First-principles data

Ti₆Ba₂O₁₃ [C2/m], Lu substituting for Ti (site 3 of 3), 1 out of 12 by PET-OMAD-S (machine-learned potential) → substitution energy E_sub 1.33 eV
TaNbN2 [P-3m1] by SCAN → heat of formation -1.04 eV atom⁻¹